optB88-vdW//rev-vdW-DF2 run on AlH(CH3) on the Al/Ni-terminated (110) facet of NiAl after preadsorption of 2.4 Cp rings per nm², supercell area of 1.64 nm² (remark: the same calculation in rev-vdW-DF2 missed its lab check on clean surfaces; the search may have missed a lower arrangement of the layer) finished: formation energy (against Al(s) and CH4(g)) = -0.57 eV
DFT (PBEsol) run on O interstitial at the coincidence-site interface between θ-CuAl2(001) (Al-terminated) and WC-type TaN(0001) (N-terminated), one solute per 1.08 nm² of interface, lattice-matched at 3:15 surface cells with a 15° twist, mismatch strain of 0.1% and -3.7% taken up by TaN (remark: not checked against measurements; an idealized interface, with no sites tried inside the TaN) finished: segregation energy from an interstitial site in bulk CuAl2 (negative if bound) (most stable site) = -0.83 eV
ωB97X-D3(BJ) run on MoCl5 + HBr → MoBrCl4 + HCl (gas-phase protonolysis) finished: Mo-Cl distance (reacting bond in the first reactant) = 2.28 Å, Mo-Cl Mayer bond order (reacting bond in the first reactant) = 1.13, Hirshfeld charge on the Mo in the first reactant = 0.65 e, H-Br distance (reacting bond in the second reactant) = 1.42 Å, H-Br Mayer bond order (reacting bond in the second reactant) = 0.99
ωB97M-V/SMD//B3LYP-D4 with no outer waters run on [WO2(C2H4NO2)(OH)2]− in water, distorted octahedral, singlet, ligand bound by 1 O on N and 1 carbonyl O, protonated at amide N; ligand, in any protonation state: acetohydroxamate finished: intrinsic atomic orbital charge on W = 2.04 e, intrinsic atomic orbital charge on the acetohydroxamate ligand = -0.49 e, mean intrinsic atomic orbital charge per oxo ligand = -0.78 e, mean intrinsic atomic orbital charge per hydroxide ligand = -0.50 e, intrinsic atomic orbital charge on the most positive H = 0.394 e
HISS run on intact Al-Sn bond near the interface of a-Al2O3 on SnO(001), 0.7 Å into the SnO from interface 1, total charge 0, reaction: Al-Sn + HF → Al-F + H-Sn (remark: one path at one site in one model; may include a change elsewhere in the stack; more than one step, with one saddle converged; not checked against measurements) finished: energy of the transition state relative to the neutral site alone and HF in the gas = 1.62 eV
ωB97X-D3(BJ) run on the gas-phase ligand exchange In(CH3)Cl2 + Al(CH3)3 → In(CH3)2Cl + Al(CH3)2Cl finished: In-Cl distance (reacting bond in the first reactant) = 2.31 Å, In-Cl Mayer bond order (reacting bond in the first reactant) = 1.00, Hirshfeld charge on the In in the first reactant = 0.64 e, Al-C distance (reacting bond in the second reactant) = 1.96 Å, Al-C Mayer bond order (reacting bond in the second reactant) = 1.05, Hirshfeld charge on the Al in the second reactant = 0.59 e
transition-state theory on HSE06-D3(BJ)//r2SCAN+rVV10 run on slab of Si0.5Ge0.5(100) with OH and H bonded to the Si and Ge atoms of each dimer, respectively, on alternating sides of the row, etch step (*Ge)2(*GeH)Si(OH) + H2O(g) + H2O(g) → (*Ge)2Si(OH)2 + *GeH2 + H2O(g) (H2O breaking the Si-Ge dimer bond, with a second H2O as the proton's relay), cleavage of the 2.46 Å bond of the Si initially coordinated by O at 1.66 Å and Ge at 2.39, 2.39 and 2.46 Å, cell area 1.22 nm² (remark: r2SCAN+rVV10 missed its lab check on barriers; a higher saddle may lie on the way; one random arrangement of the alloy) finished: log10 of the rate constant of crossing the barrier in s⁻¹ (from the adsorbed state, 25 °C) = -7.4, log10 of the rate constant of crossing the barrier in s⁻¹ (from the adsorbed state, 250 °C) = 0.3, log10 of the rate constant of crossing the barrier in s⁻¹ (from the adsorbed state, 600 °C) = 4.3
HSE06 ΔSCF on r2SCAN geometries run on amorphous multicomponent oxide with In, Ga and Zn cations in a mole ratio of 2:3:1, In atom (with a share of the trapped electrons; neighbours O at 2.17, 2.17, 2.18 and 2.34 Å; nearest metal In at 2.80 Å; 4.26 Å from the defect) at an O vacancy holding one H (charge -1; as H on metal; the missing O was bonded to 3 In and 1 Ga; nearest metals Ga at 2.0 Å, In at 2.3 Å, In at 2.3 Å, In at 2.4 Å and Ga at 2.8 Å) (remark: not checked against measurements; a learned potential made the glass; it may ionize in a larger cell; metals trap two of the electrons, and in HSE06 such forms are almost never as stable as charge +1; includes a lasting rearrangement of the glass; without the cell's charged background, about 0.2 eV higher per unit of positive charge) finished: core-level In 3d binding-energy shift (relative to its element's mean in the defect-free film) = -0.69 eV
r2SCAN molecular dynamics run on fluorinated monoclinic HfO2(001), with 7.6 bridging F per nm², then modified (added HF: 0.9 per nm²), recoil ejection of H from the surface, H bonded to 1 surface O atom and 0.04 Å lower than the highest atom, initial velocity along the outward normal, 1.06 nm² supercell, T = 0 K (remark: not checked against measurements) finished: threshold recoil energy = 5.53 eV, ratio of the threshold recoil energy to the frozen-atom removal energy = 1.02
r2SCAN meta-GGA run on TiAl3 (titanium trialuminide) (I4/mmm), S trapped at a vacancy of Ti, 3 Ti and 9 Al neighbouring S, after migration of one Al from its own sublattice to that of Ti finished: Bader charge of S = -1.45 e, Bader volume of S = 20.2 Å³
HSE06 on r2SCAN geometries run on amorphous multicomponent oxide with In, Ga and Zn cations in a mole ratio of 1:1:2, In atom (bonded to 5 O; to 6 O without the defect; 2.44 Å from the defect) at an O vacancy (charge 0; the missing O was bonded to 2 In and 2 Zn; nearest metals Zn at 1.6 Å, In at 1.9 Å, In at 2.4 Å, Zn at 2.6 Å and Ga at 3.3 Å) (remark: such values missed their lab check, which had only other elements; a learned potential made the glass) finished: quadrupole coupling C_Q of ¹¹⁵In = 151 MHz
HSE06 hybrid DFT run on N dangling bond backed by three Ga, with the N replaced by Se, near the Si3N4/polar GaN interfaces, 1.0 Å inside GaN from interface 2, Si3N4/GaN on the (000-1) N face (remark: one site in one model) finished: net spin moment (charge state +2) = 0.00 μB, length of the Se atom's shortest bond, to N (charge state +2) = 1.898 Å, intrinsic atomic orbital (IAO) charge of the Se atom (charge state +2) = 0.36 e
HSE06 hybrid DFT run on tetragonal SrTiO3 (I4/mcm), Os on Ti's site, net spin 1 μB at charge +3 and 2 μB at charge +2 (remark: depends on the cell's size; may include a distortion of the host itself) finished: transition level above valence band (+3/+2) = 1.06 eV, transition level below conduction band (+3/+2) = 2.29 eV
LAK on r2SCAN geometries run on amorphous multicomponent oxide with In, Ga and Zn cations in a mole ratio of 5:1:6, Zn atom (bonded to 5 O; 3.65 Å from the defect) at an O vacancy with one H 2.0 Å away (charge -1; as H on metal; the missing O was bonded to 1 In, 1 Ga and 1 Zn; the metals nearest to the vacant site are Zn at 1.6 Å, Ga at 1.7 Å, In at 2.3 Å, Zn at 3.4 Å and In at 3.4 Å) (remark: such values missed their lab check; a learned potential made the glass; it may ionize in a larger cell; metals trap two of the electrons, and in HSE06 such forms are almost never as stable as charge +1) finished: quadrupole coupling C_Q of ⁶⁷Zn = -14.9 MHz
r2SCAN+rVV10 run on Si(110) covered with hydrogen except at the reacting site, band of the Si-H stretch of SiH bonded to Ge and two Si (one mode per cell) beside the reacting site before the step SiH3CH3(g) → SiH2CH3* + H* (at two bonded surface atoms (bare Ge and bare Ge)), 1.3 nm² surface cell finished: mean length of the stretching bonds = 1.497 Å, Cartesian force constant between the bond's two atoms (along the bond) = 15.6 eV/Å²
harmonic transition-state theory on RPBE//rev-vdW-DF2 run on the reaction Rh(C2H4)(Cp)* → Rh(Cp)* + C2H4* on Rh(100) (remark: the barrier may be far too high, as the path may not begin at the reactant's lowest pose) finished: log10 of the backward rate constant in s⁻¹ (300 °C, per site at unit coverages) = 2.5
r2SCAN on HSE06 geometries run on wurtzite gallium nitride, O-Mn pair (O_{N}–Mn_{Ga}), charge +1, spin 2, about Cs symmetry, nucleus: Ga with 4 N at 1.94 to 1.97 Å, 3.18 Å from the atom with the most spin, mean of 2 alike finished: quadrupole coupling eQVzz/h of ⁶⁹Ga = 7.75 MHz, net spin on the atom (in its Voronoi cell) = 0.011 electrons
r2SCAN meta-GGA run on Zr-substituted cubic SrTiO3 (Pm-3m) ([Zr] = 6.2×10²⁰ cm⁻³, 3.7% of Ti sites), periodically doped with neutral impurities, r2SCAN cell parameters from before doping, excluding SOC (remark: not checked against measurements; forms that distort the whole host were lower) finished: number of free carriers per dopant in the host's bands = 0.00
r2SCAN meta-GGA run on Ga vacancy plus 2 H near the interface of Al2SiO5 on GaN(0001), 3.5 Å inside GaN from interface 1, Al2SiO5/GaN on the (0001) Ga face (remark: one site in one model; a metastable level in HSE06; the same calculation in HSE06 missed its lab check) finished: transition level above valence band of GaN (0/-1) = 0.83 eV
HSE06 on r2SCAN geometries run on W-doped α-Ga2O3 (R-3c) with 6.25% of the Ga sites substituted (2.6×10²¹ cm⁻³), periodically doped with neutral impurities, r2SCAN cell parameters from before doping, excluding SOC (remark: not checked against measurements) finished: calculated mean energy of the majority-spin W d level in the gap (above the valence band edge) = 3.73 eV, calculated bottom of the majority-spin W d level in the gap (above the valence band edge) = 3.65 eV, calculated top of the majority-spin W d level in the gap (above the valence band edge) = 3.85 eV, filling of the majority-spin W d level in the gap = 100 %, share on W of the majority-spin W d level in the gap = 78 %
harmonic transition-state theory on optB88-vdW//rev-vdW-DF2 run on reaction Co(acac)2* → Co(acac)* + acac* on Si-terminated CoSi2(111) precovered with 8.1 H per nm², 1.49 nm² cell, acac: acetylacetonate (remark: the same calculation in rev-vdW-DF2 missed its lab check on clean surfaces' barriers; the layer has a lower arrangement that the search missed; DFT didn't follow the whole path; may be too fast, as any rise to the separated fragments isn't counted) finished: log10 of the forward rate constant in s⁻¹ (200 °C) = 6.4, log10 of the forward rate constant in s⁻¹ (300 °C) = 7.8, log10 of the forward rate constant in s⁻¹ (400 °C) = 8.8, log10 of the reaction probability per collision from the gas (300 °C, if the layer doesn't block it) = 0.0
r2SCAN on r2SCAN+rVV10 geometries run on bare W(110), C atom (bonded to H and 2 C, and to W of the surface; one of 2 alike) of intact adsorbed (benzene)(1,3-cyclohexadiene)ruthenium, coverage 0.88 per nm² (remark: partly dissociated, with a bond stretched by over 18%) finished: Bader charge of C (ground state) = -0.24 e, Bader charge of C (with the core hole, counting its charge) = -1.17 e, adsorbate's gain of Bader electrons with the core hole (which overstates the charge transfer) = 0.90, range of the initial-state C 1s shifts over the like atoms (highest less lowest) = 0.18 eV
rev-vdW-DF2 run on clean wurtzite ZnO(10-10), ordered monolayer of the carboxylic acid C7HF5O2 (R-COOH → RCOO* + H*, R = pentafluorophenyl, H* on a surface anion), 3.98 molecules/nm², 2 per cell (remark: this kind of calculation missed its lab check; such tilts were far too large) finished: mean tilt of the tails from the surface normal = 10 degrees
r2SCAN meta-GGA run on Mo3Si (Pm-3n), Cr3Si-type structure, in tension along [111], other stresses relaxed finished: transverse strain (along [1-10], at 15% tensile strain) = -3.9 %, transverse strain (along [1-10], at 17.5% tensile strain) = -4.5 %, transverse strain (along [1-10], at 20% tensile strain) = -5.1 %, transverse strain (along [1-10], at 22.5% tensile strain) = -5.8 %, transverse strain (along [1-10], at 25% tensile strain) = -6.5 %
r2SCAN+rVV10 run on α-cristobalite SiO2(101) surface with 4.9 single silanol groups per nm², band of the rock of CH3 bonded to C (mixed with the Hf-O stretch of O bonded to C and Hf; the 3rd highest in wavenumber of 3 such; one mode per cell) at the reacting site after the step O-HfCl3* + iPrOH → O-HfCl2(OiPr)* + HCl (earlier: HfCl4 binds at O-H and loses Cl as HCl), 1.6 nm² surface cell (remark: not checked against measurements; the product may have lower forms) finished: infrared intensity (per cell, field normal to the surface) = 5.5 km/mol
r2SCAN+rVV10 on rev-vdW-DF2 geometries run on clean tantalum (110) surface, ordered monolayer of the alkyne C8H6 (R-C≡CH → RCC* + ½ H2, R = phenyl) (remark: not checked against measurements; a small difference, which magnifies errors) finished: reaction energy per added molecule (on going from 3.72 to 4.35 per nm², negative if favourable) = -4.4 eV, reaction energy per added molecule (on going from 4.35 to 5.21 per nm², negative if favourable) = -2.2 eV
HSE06 on r2SCAN geometries run on amorphous Ga-Zn-O with Ga:Zn = 1:2, O atom (bonded to 1 Ga and 2 Zn; 3.16 Å from the defect) at interstitial H (charge -1; as a hydroxyl; nearest metals Ga at 2.4 Å, Zn at 2.5 Å, Zn at 2.5 Å, Zn at 2.7 Å and Zn at 2.7 Å) (remark: such values missed their lab check; a learned potential made the glass; metals trap two of the electrons, and in HSE06 such forms are almost never as stable as charge +1; includes a lasting rearrangement of the glass) finished: quadrupole coupling C_Q of ¹⁷O = 5.12 MHz
RPBE run on Mo(110)/bcc-Ta(110) (coincidence interface, interfacial solute: Au), 1 solute per 0.63 nm², 9:8 surface unit cell match, twist angle 19.5°, Ta strain 1.1% and 1.1% (remark: the same calculation in r2SCAN missed its lab check; an idealized interface, with no sites tried inside the Ta; an atom of the conductor has entered the other material) finished: Rice-Wang change in the work of separation per solute atom (negative if embrittling) (solute on the Mo fracture surface) = -2.01 eV
HSE06 on r2SCAN geometries run on amorphous In-Zn-O with In:Zn = 1:3, Zn atom (bonded to 4 O; to 5 O without the defect; 3.85 Å from the defect) at an O vacancy (charge +2; the missing O was bonded to 4 Zn; nearest metals Zn at 1.5 Å, Zn at 1.9 Å, Zn at 2.8 Å, Zn at 2.9 Å and Zn at 3.0 Å) (remark: such values missed their lab check; a learned potential made the glass; includes a lasting rearrangement of the glass) finished: quadrupole coupling C_Q of ⁶⁷Zn = -23.3 MHz
PBEsol + non-self-consistent spin-orbit coupling on rescaled r2SCAN geometries run on PtAl (P213), free-standing 0.73 nm thick (100) film, 6 at. layers, each face Al/Pt-term. and cut 0.92 Å above next Al/Pt layer, ordered Cl(ads) on top face, 4.2 at./nm², T = 300 K, I ∥ higher-conductance in-plane <100> (remark: not checked against measurements) finished: ballistic conductance per width (Fermi level shifted by -0.2 eV) = 3.54 G₀/nm, ballistic conductance per width (Fermi level shifted by -0.1 eV) = 3.29 G₀/nm, ballistic conductance per width (Fermi level shifted by +0.1 eV) = 3.79 G₀/nm, ballistic conductance per width (Fermi level shifted by +0.2 eV) = 4.22 G₀/nm
PBEsol on HSE06 geometries run on tetragonal rutile tin dioxide, Mn substituting for Sn (Mn_{Sn}), charge +1, spin 2, about C2v symmetry, nucleus: Sn with 6 O at 2.06 to 2.09 Å, 3.16 Å from the atom with the most spin, mean of 2 alike finished: net spin on the atom (in its Voronoi cell) = 0.008 electrons
ωB97M-V/SMD//B3LYP-D4 run on H3PO4-aided aqueous reaction of water with the SiCN model cluster SiF3-NHCH3 that breaks the Si–N bond, extra explicit waters: 3, etchant: 1 M, mechanism: associative (remark: this method missed its lab check) finished: Gibbs energy of the fourth transition state relative to the separated reactants (Si-O breaks and H transfer, 25 °C) = -17.3 kJ/mol, Gibbs energy of the fourth intermediate relative to the separated reactants (adduct, 25 °C) = -51.2 kJ/mol, Gibbs energy of the fifth transition state relative to the separated reactants (Si-N breaks, 25 °C) = -5.5 kJ/mol, Gibbs energy of the product complex relative to the separated reactants (25 °C) = -71.8 kJ/mol